Simulation summary

Q: What does r2SCAN give for V$_2$Ba$_2$O$_5$ (space group P4/mmm, No. 123)?
A: The width of the clear window above the lowest plasmon is 0.31 eV, the width of the hyperbolic range of photon energy is 0.51 eV, the chroma C* is 11, the lightness L* is 47, the redness a* is -3 and the yellowness b* is -11.

Task: estimate the HSE06 result for Li$_3$HTe (space group Pm$\bar{3}$m, No. 221).
Answer: calculated least direct gap 4.54 eV

Task: estimate the r2SCAN result for InCdTe$_2$ (space group R$\bar{3}$m, No. 166).
Answer: volume 29.0 Å³ per atom

Q: What does rev-vdW-DF2 give for Y$_2$NBrF (space group P$\bar{3}$m1, No. 164)?
A: The density is 5.35 g/cm³, the energy above competing phases is 40 meV/atom and the states at Fermi level is 0.28 per eV per atom.

Q: What does r²SCAN+rVV10 give for Cs2CaP2O6 (space group R-3m)?
A: The calculated band gap is 5.72 eV.

Q: What does r2SCAN give for the (111) surface of LiTl2GaF6 (space group Fm-3m)?
A: The surface energy is 0.25 J/m².

Q: What does HSEsol give for Cd$_2$BaAs$_2$ (space group I4/mmm, No. 139)?
A: The volume is 25.6 Å³ per atom.

Task: estimate the r2SCAN result for ordered Ga$_{0.2}$Al$_{0.8}$N (space group P3m1, No. 156) (temperature: 300, grain: 20).
Answer: lattice thermal conductivity in its best direction at 300 K by the Boltzmann equation in r2SCAN 190.31 W/(m K), mean lattice thermal conductivity with one isotope of each element at 300 K by the Boltzmann equation in r2SCAN 152.39 W/(m K), share of the heat-carrying phonons' scattering that is by four-phonon collisions at 300 K by the Boltzmann equation in r2SCAN 2.0 %, free path beyond which half of the heat is carried at 300 K by the Boltzmann equation in r2SCAN 187.0 nm, lattice thermal conductivity along a at 300 K by the Boltzmann equation in r2SCAN 190.31 W/(m K) and lattice thermal conductivity along b at 300 K by the Boltzmann equation in r2SCAN 190.31 W/(m K)